[r²SCAN+U] SrCoTeO6 (C2): elastic constant (C11) = 243 GPa, elastic constant (C12) = 103 GPa, elastic constant (C13) = 59.5 GPa, elastic constant (C22) = 236 GPa, elastic constant (C23) = 59.0 GPa, elastic constant (C33) = 130 GPa
[r2SCAN] ScTiMo2C3 (Cm): formation energy = -0.47 eV per atom